DFT results

* Y4Rh3Bi8 (P-4m2), neutral Rh-on-Bi antisite (site 3 of 4), 30-atom cell: DFT-r2SCAN maximum change in position of a host atom 0.682 angstrom